rhombohedral SrCa2Ag9 in R-3m
functional: r2SCAN
strontium electric field gradient (Vzz): 4.70 ×10²¹ V/m²
η of the EFG at Sr: 0.00
magnitude of e²qQ/h at the Sr site: 34.7 MHz
highest zero-field quadrupole resonance frequency of the Sr nuclei: 5.78 MHz
calcium electric field gradient (Vzz): 0.07 ×10²¹ V/m²
η of the EFG at Ca: 0.00

ThRhP in P63/mmc
functional: r2SCAN
phosphorus electric field gradient (Vzz): -2.72 ×10²¹ V/m²
η of the EFG at P: 0.00

monoclinic C16H14Br2CuN2O4 in C2/c
functional: r²SCAN+rVV10
nitrogen electric field gradient (Vzz): 9.19 ×10²¹ V/m²
η of the EFG at N: 0.51
magnitude of e²qQ/h at the N site: 4.54 MHz
highest zero-field quadrupole resonance frequency of the N nuclei: 3.99 MHz
copper electric field gradient (Vzz): -4.92 ×10²¹ V/m²
η of the EFG at Cu: 0.84

hexagonal Zr6SnO2F22 in P63mc
functional: r2SCAN
tin electric field gradient (Vzz): -1.61 ×10²¹ V/m²
η of the EFG at Sn: 0.00

Ba3Zn2As4 in C2/m
functional: r²SCAN+rVV10
zinc electric field gradient (Vzz): 1.75 ×10²¹ V/m²
η of the EFG at Zn: 0.70
magnitude of e²qQ/h at the Zn site: 5.16 MHz
highest zero-field quadrupole resonance frequency of the Zn nuclei: 1.43 MHz

LaAg2PuO2Te2 in P4mm
functional: r2SCAN
silver electric field gradient (Vzz): -1.77 ×10²¹ V/m²
η of the EFG at Ag: 0.29
lanthanum electric field gradient (Vzz): 11.5 ×10²¹ V/m²
η of the EFG at La: 0.06
magnitude of e²qQ/h at the La site: 57.3 MHz
highest zero-field quadrupole resonance frequency of the La nuclei: 12.3 MHz

C4H14N2O11S2U in C2/c
functional: r²SCAN+rVV10
sulfur electric field gradient (Vzz): -2.41 ×10²¹ V/m²
η of the EFG at S: 0.63
magnitude of e²qQ/h at the S site: 4.04 MHz
highest zero-field quadrupole resonance frequency of the S nuclei: 2.15 MHz

tetragonal Sr2CaLa in P4mm
functional: r2SCAN
calcium electric field gradient (Vzz): -0.33 ×10²¹ V/m²
η of the EFG at Ca: 0.00
magnitude of e²qQ/h at the Ca site: 0.323 MHz
highest zero-field quadrupole resonance frequency of the Ca nuclei: 0.069 MHz
lanthanum electric field gradient (Vzz): -1.20 ×10²¹ V/m²
η of the EFG at La: 0.00